First-principles data

| crystal | symmetry | system | method | remark | result |
|---|---|---|---|---|---|
| 4H-carborundum | - | Mn atom occupying a Si lattice site, 4H polytype, charge 0, spin 3/2, on the hexagonal site of Si, about C3v symmetry, nucleus: C with 4 Si at 1.87 to 1.89 Å, 4.76 Å from the atom with the most spin, mean of 3 alike | r2SCAN on HSE06 geometries | may be spin-contaminated | net spin on the atom (in its Voronoi cell) 0.006 electrons |
| orthorhombic hafnium(IV) oxide | No. 29 | N atom occupying an O lattice site, charge 0, spin 1/2, on the O site with 3 Hf at a mean 2.10 Å, about C1 symmetry, nucleus: Hf with 1 N at 2.10 Å and 6 O at 2.11 to 2.24 Å, 2.1 Å from the atom with the most spin | PBEsol on HSE06 geometries | the electron may be partly the host's own | net spin on the atom (in its Voronoi cell) -0.001 electrons |
| Si2N2O | Cmc21 | vacancy of N, charge -2, spin 1/2, about C1 symmetry, nucleus: Si with 1 O at 1.72 Å, 2 N at 1.88 to 1.98 Å and 2 Si at 2.36 to 2.37 Å, with the most spin | r2SCAN on HSE06 geometries | - | net spin on the atom (in its Voronoi cell) 0.278 electrons |
| low quartz (silicon(IV) oxide) | - | Ge atom occupying a Si lattice site complexed with F at an interstitial site, charge 0, spin 1/2, about C1 symmetry, nucleus: F with 1 Ge at 1.82 Å and 1 O at 2.02 Å, part of the defect, 2.02 Å from the atom with the most spin | PBEsol on HSE06 geometries | HSE06, which gave the structure, may spread the hole too far | net spin on the atom (in its Voronoi cell) 0.267 electrons |
| diamond cubic elemental silicon | - | substitutional Sn atom complexed with Fe at an interstitial site, charge +1, spin 3/2, about C2v symmetry, nucleus: Si with 4 Si at 2.35 to 2.36 Å, 4.77 Å from the atom with the most spin, mean of 2 alike | HSE06 | - | net spin on the atom (in its Voronoi cell) -0.001 electrons; net s spin on the atom (in its PAW sphere) -0.001 electrons; net p spin on the atom (in its PAW sphere) -0.002 electrons; net d spin on the atom (in its PAW sphere) 0.001 electrons |
| cubic diindium trioxide | - | Fe atom occupying an In lattice site, charge 0, spin 5/2, on the In site with 6 O at a mean 2.19 Å, about C2 symmetry, nucleus: In with 6 O at 2.13 to 2.24 Å, 3.83 Å from the atom with the most spin, mean of 2 alike | DD-PBE0 on HSE06 geometries | - | net spin on the atom (in its Voronoi cell) 0.003 electrons |
| beta-trisilicon tetranitride | - | Ta at an interstitial site, charge -2, spin 1/2, about C1 symmetry, nucleus: Si with 4 N at 1.71 to 1.75 Å, 3.46 Å from the atom with the most spin, mean of 2 alike | PBEsol on HSE06 geometries | a lower, rearranged state exists | net spin on the atom (in its Voronoi cell) 0.004 electrons |
| InGaZnO4 | P2/m | vacancy of O next to a vacancy of Zn, Ga and Zn ordered in rows, charge +1, spin 1/2, on the O site with 2 Ga and 2 Zn at a mean 1.99 Å, about C1 symmetry, nucleus: Ga with 4 O at 1.84 to 1.96 Å, 3.84 Å from the atom with the most spin | PBEsol on HSE06 geometries | - | net spin on the atom (in its Voronoi cell) -0.001 electrons |
| alpha-germanium | - | single vacancy complexed with a single vacancy, at the measured lattice, charge -1, spin 1/2, about Cs symmetry, nucleus: Ge with 3 Ge at 2.47 to 2.54 Å, 4.49 Å from the atom with the most spin, mean of 2 alike | PBEsol on HSE06 geometries | this charge is never the stable one; another electronic state than HSE06's; may be spin-contaminated | net spin on the atom (in its Voronoi cell) 0.069 electrons |
| rutile tin(IV) oxide | No. 136 | O monovacancy complexed with a Sn monovacancy, charge -1, spin 1/2, about C1 symmetry, nucleus: Sn with 6 O at 1.97 to 2.10 Å, 3.82 Å from the atom with the most spin | r2SCAN on HSE06 geometries | - | net spin on the atom (in its Voronoi cell) -0.001 electrons |
| monoclinic hafnium zirconate | No. 7 | N atom occupying an O lattice site complexed with an O monovacancy, polar orthorhombic phase, Hf and Zr in alternate (001) planes, charge 0, spin 1/2, on the O site with 1 Hf and 2 Zr at a mean 2.11 Å and the O site with 2 Hf and 2 Zr at a mean 2.19 Å, about C1 symmetry, nucleus: N with 2 Zr at 2.07 to 2.23 Å and 2 Hf at 2.13 to 2.15 Å, part of the defect, 4.47 Å from the atom with the most spin | r2SCAN on HSE06 geometries | - | net spin on the atom (in its Voronoi cell) 0.060 electrons |
| wurtzite AlN | P63mc | As on Al's site, charge +1, spin 1/2, about Cs symmetry, nucleus: As with 4 N at 1.92 to 2.04 Å, part of the defect, 2.04 Å from the atom with the most spin | DD-PBE0 on HSE06 geometries | this charge is never the stable one | net spin on the atom (in its Voronoi cell) 0.200 electrons |
| zinc-blende gallium monophosphide | - | Ga monovacancy complexed with a P monovacancy, charge +2, spin 1, about Cs symmetry, nucleus: P with 3 Ga at 2.35 to 2.36 Å, 3.67 Å from the atom with the most spin, mean of 2 alike | PBEsol on HSE06 geometries | - | net spin on the atom (in its Voronoi cell) 0.331 electrons |